Computed values

r2SCAN on HSE06 geometries run on monoclinic ZrO2, Sr replacing Zr, charge -1, spin 1/2, about C1 symmetry, nucleus: Zr with 7 O at 2.03 to 2.44 Å, 2.04 Å from the atom with the most spin (remark: this charge is never the stable one; the isotropic part is numerically unsure by about 3 MHz; the isotropic part lacks core polarization; in a test radical the isotropic part was over 25% off the all-electron value) finished: ⁹¹Zr Fermi contact term A_iso = 12.5 MHz